DFT results

DD-RSH-CAM predicts that silicon-site gold in ordered Ge0.25Si0.75 (P-4m2, no. 115) (ordered alloy, Wyckoff 2g, site coordination 2 Si + 2 Ge, d_avg = 2.38 Å) has a distance from the Au atom to its nearest neighbour, Si (charge +1) of 2.43 Å, a displacement of the Au atom from the lattice site (charge +1) of 0.07 Å, a distance from the Au atom to its nearest neighbour, Si (charge 0) of 2.38 Å, a displacement of the Au atom from the lattice site (charge 0) of 0.19 Å, a distance from the Au atom to its nearest neighbour, Si (charge -1) of 2.37 Å and a displacement of the Au atom from the lattice site (charge -1) of 0.15 Å. r²SCAN+rVV10//rev-vdW-DF2 predicts that the reaction Ti(CH3CH(CH3)OH)(CH3CH(CH3)O)N* → Ti(CH3CH(CH3)O)N* + CH3CH(CH3)OH* on N/Ti-terminated TiN(100) (remark: the same calculation in rev-vdW-DF2 missed its lab check; the top lies below the separated reactants or products) has an activation barrier from the adsorbed reactant of 0.67 eV. r²SCAN predicts that an O atom (bonded to 3 In and 1 Ga; to 1 In, 1 Ga and 1 Zn without the defect; 3.98 Å from the defect) at interstitial H (charge -1; as H on metal; nearest metals Zn at 1.7 Å, In at 1.9 Å, Ga at 2.4 Å, Zn at 3.2 Å and In at 3.3 Å) in amorphous InGaZnO_x (In/Ga/Zn molar ratio 3/1/2) (remark: such values missed their lab check; a learned potential made the glass; usually not the lowest form at this charge) has a quadrupole coupling C_Q of ¹⁷O of 2.17 MHz and a field-gradient asymmetry η of 0.48. HSE06//r²SCAN+rVV10 gives the reaction HCl(g) → HCl(surface, split or whole) on initially clean anatase TiO2(101) after adsorption of 1.7 HCl/nm² (A = 1.16 nm² per surface cell) (remark: not checked against measurements) a mean reaction energy (from zero up to this coverage) of -0.93 eV and a mean reaction energy (from 0.9 per nm² up to this coverage) of -1.07 eV.